Li2BiNbO6 (R-3), at 2 GPa by DFT (PBE) -> atomic volume 11.4 A^3/atom